## Sc3NO3 in P21/m
LDA results
harmonic average of the effective mass of holes over crystal directions: 1.173 mₑ

## rhombohedral KRbSn2S3 in R-3m, no. 166
HSE06 results
remark: doubtful
harmonic average of the effective mass of holes over crystal directions: 0.357 mₑ

## monoclinic Cu4Zn2TiGeS8 in Pm, no. 6
WC results
remark: doubtful
harmonic average of the effective mass of holes over crystal directions: 0.976 mₑ

## monoclinic Al3GaBP5 in Cm, no. 8
r2SCAN+D3(BJ) results
harmonic average of the effective mass of holes over crystal directions: 0.306 mₑ